Simulation summary

Formula	Symmetry	Case	Theory	Remark	Energy measured from that of the P3m1 ordering with an unlike-pair fraction of 22% [meV per atom]
Mo2STe3	P-3m1	P3m1 order with 14% unlike pairs	HSE06 hybrid DFT	doubtful: it includes the strain energy of another functional's geometry	4.356